First-principles data

Co2GaAl (P4/mmm)
functional: DFT (PBE)
formation energy per atom: -0.43 eV/atom